First-principles data

- dissociative ionization of gaseous CFBr into CBr + F⁺ + 2 e⁻ by electron impact: r2SCAN-D4//ωB97X-D3(BJ) thermochemical threshold energy at 0 K 22.52 eV
- Si, Se-H pair (Se<sub>Si</sub>–H<sub>i</sub>), defect charge of +1: DFT (r2SCAN) (remark: such values missed their lab check; one k-point can split like atoms by about 0.3 eV; the frozen core may make Si's shifts 10 to 20% too large) initial-state Si 2p binding-energy shift from the perfect crystal (one atom 0.8 Å from the defect's centre) 0.05 eV, initial-state Si 2p binding-energy shift from the perfect crystal (mean over 3 atoms 2.5 Å from the defect's centre) 0.13 eV, initial-state Si 2p binding-energy shift from the perfect crystal (mean over 3 atoms 3.9 Å from the defect's centre) 1.12 eV, initial-state Si 2p binding-energy shift from the perfect crystal (mean over 3 atoms 4.0 Å from the defect's centre) 0.14 eV, initial-state Si 2p binding-energy shift from the perfect crystal (mean over 5 atoms 4.5 Å from the defect's centre) 0.38 eV, initial-state Si 2p binding-energy shift from the perfect crystal (mean over 3 atoms 4.6 Å from the defect's centre) 0.15 eV
- cubic rocksalt (B1) GaN with magnesium and niobium substituting 25% and 12.5% of the cations, respectively, σ = 0, single SQS configuration, Ga<sub>30</sub>Mg<sub>12</sub>Nb<sub>6</sub>N<sub>48</sub>: r2SCAN+rVV10 (remark: not checked against measurements) lattice constant a 4.280 Å
- Al<sub>5</sub>Y<sub>3</sub>O<sub>12</sub> garnet, interstitial Ta atom: hybrid DFT (HSE06) (remark: a lower state may be missing; spin-orbit coupling matters here, and is left out; less sure for a partly filled d or f shell; the host's gap may be too narrow; this method missed its lab check) transition level above valence band (+4/+3) 3.91 eV, transition level below conduction band (+4/+3) 2.39 eV, transition level above valence band (+3/+2) 4.54 eV, transition level below conduction band (+3/+2) 1.75 eV, transition level above valence band (+2/+1) 5.14 eV, transition level below conduction band (+2/+1) 1.16 eV
- gold adatom on cobalt (0001): RPBE distance to the nearest Co atom (at its lowest site) 2.60 Å, height above the clean surface's outermost atom (at its lowest site) 2.15 Å, Bader charge (at its lowest site) -0.33 e, magnitude of its Hirshfeld spin moment (at its lowest site) 0.11 μB, energy in the hcp hollow less that in the fcc hollow -0.028 eV
- low-density a-InGaZnO<sub>4</sub> model with ρ = 5.24 g·cm⁻³, Zn atom (bonded to 3 O at 1.86 to 1.88 Å), pristine, quenched model 5: HSE06 on r2SCAN geometries (remark: such values missed their lab check; a learned potential made the glass) quadrupole coupling C_Q of ⁶⁷Zn 57.0 MHz
- N on O's site in amorphous In-Ga oxide (In:Ga = 3:1), at an O site originally bonded to Ga at 1.84 Å, Ga at 1.88 Å, In at 2.18 Å: HISS (remark: a learned potential made the glass; not checked against measurements, and a related check on crystals missed; one site in one model) reaction energy of filling the O vacancy (negative if favourable) (from ½N2, charge 0 when empty and -1 when filled, Fermi level at the conduction band minimum) -0.48 eV, reaction energy of filling the O vacancy (negative if favourable) (from ½N2, charge +2 when empty and -1 when filled, Fermi level at the conduction band minimum) -0.82 eV
- clean Ru(0001) single-crystal surface, ordered monolayer of the thiol C7H8S (R-SH → RS* + ½ H2, R = benzyl): r2SCAN+rVV10 on rev-vdW-DF2 geometries (remark: not checked against measurements; a small difference, which magnifies errors) reaction energy per added molecule (on going from 3.17 to 3.97 per nm², negative if favourable) -2.4 eV, reaction energy per added molecule (on going from 3.97 to 4.54 per nm², negative if favourable) -1.7 eV